Calculated properties

When the removal of one surface atom as SiCl(g) on Cl/4H-SiC(11-20) at 7.5 Cl per nm², starting from the bare surface (simulation cell with a 1.07 nm² cross-section parallel to the surface) is calculated with RPBE//r2SCAN+rVV10 (remark: not checked against measurements; an upper bound), the energy cost of removal at the easiest site found, with any ligands abstracted from the surface is 2.47 eV.